Computed values

AM05 run on trigonal CrTiZrN₃ (chromium titanium zirconium nitride) (space group No. 156), neutral antisite titanium on the zirconium sublattice (Ti(Zr)), supercell size: 24 atoms finished: near-Fermi-level density of states (DOS, window half-width ≈ 0.4 eV) = 0.443 states/eV per atom, spin polarization ratio near the Fermi energy = 6.89 %, total spin magnetic moment of the cell = 8.561 μB, highest spin moment of any atom = 2.215 μB